Calculated properties

zinc-blende ZnS [F-43m], Co on Zn's site | r2SCAN | Bader charge of the Co atom (defect charge 0): 0.97 e | Bader charge of the Co atom (defect charge -1): 0.65 e